Within MACE-MPA-0 (machine-learned potential), ZrPtGe<sub>2</sub> (100) (space group Pmn2<sub>1</sub>) (4.1 Å thick film) is found to have a surface formation energy of 1.1 J/m2.
fluorite-type cobalt disilicide (110) (15.0 Å thick film) was studied in DFT (PBE) (remark: doubtful: it includes the strain energy of another functional's geometry), where its surface formation energy equals 1.7 J/m2.